DFT results

LAK on r2SCAN geometries gives an O atom (bonded to 2 Ga and 2 Zn at 1.88 to 2.22 Å) in amorphous Ga-Zn oxide (Ga:Zn = 1:1) (defect-free, quenched sample 4) (remark: such values missed their lab check; a learned potential made the glass) a C_Q (e²qQ/h) of ¹⁷O of -3.10 MHz.

r2SCAN predicts that an O atom (bonded to 3 Ga; 2.72 Å from the defect) at interstitial H (charge +1; as a hydroxyl; nearest metals Ga at 2.3 Å, Ga at 2.5 Å, Ga at 2.5 Å, Ga at 2.9 Å and Zn at 3.0 Å) in a-InGaZnO (In:Ga:Zn = 2:3:1) (remark: such values missed their lab check; a learned potential made the glass; includes a lasting rearrangement of the glass) has a C_Q (e²qQ/h) of ¹⁷O of 6.21 MHz and a quadrupolar asymmetry parameter η$_{Q}$ of 0.41.